Calculations on a B11 TiCu(100) slab (7.8 Å slab) with PET-MAD-S 1.6 (machine-learned potential) yield a surface energy per unit area of 2.34 J/m².
Calculations on a TiW$_{3}$(010) slab [Cmmm, No. 65] (4.5 Å slab) with PBE (remark: doubtful: it includes the strain energy of another functional's geometry) yield a surface energy per unit area of 2.98 J/m².
Calculations on a TiGeSi(010) slab [Fdd2, No. 43] (10.8 Å slab) with PBEsol yield a surface energy per unit area of 1.95 J/m².
With PBEsol, we obtain for the (11-20) surface of AlGaP2 [P3m1] (7.8 Å film) (remark: doubtful: it includes the strain energy of another functional's geometry) a surface energy per unit area of 0.86 J/m².
Calculations on the (11-20) surface of MgZnO2 [P3m1] (8.2 Å film) with r2SCAN+rVV10 (remark: doubtful: it includes the strain energy of another functional's geometry) yield a surface energy per unit area of 1.51 J/m².
Calculations on a phi-AgIn$_{2}$(101) slab (11.1 Å slab) with PW91 (remark: doubtful: it includes the strain energy of another functional's geometry) yield a surface energy per unit area of 0.44 J/m².
Calculations on a niobium iron antimonide half-Heusler(110) slab (6.2 Å slab) with PBEsol yield a surface energy per unit area of 2.23 J/m².
With MEAM (force field), we obtain for a Li$_{2}$Mg(100) slab [Cmcm, No. 63] (4.9 Å slab) a surface energy per unit area of 0.44 J/m².
Calculations on a (100)-oriented surface of lithium iron arsenide (LiFeAs) [P4/nmm, No. 129] (5.6 Å slab) with r2SCAN+rVV10 (remark: doubtful: it includes the strain energy of another functional's geometry) yield a surface energy per unit area of 1.66 J/m².
With PET-MAD-S 1.6+D3(BJ) (machine-learned potential), we obtain for an Al$_{2}$SiO$_{5}$(001) slab [Cmcm, No. 63] (9.1 Å slab) a surface energy per unit area of 1.59 J/m².
Calculations on a Ti$_{2}$NP(11-20) slab [R-3m, No. 166] (4.8 Å slab) with PBE yield a surface energy per unit area of 1.63 J/m².
With PBEsol, we obtain for a Fe$_{2}$CoNi(100) slab [Pmma, No. 51] (7.0 Å slab) a surface energy per unit area of 2.76 J/m².